First-principles data

the study of a defect (r2SCAN, against HSE06's band edges) run on Cu2CdSiS4 (Pmn21), interstitial H finished: ΔEf of the defect at midgap under optimal growth conditions for its formation = 2.01 eV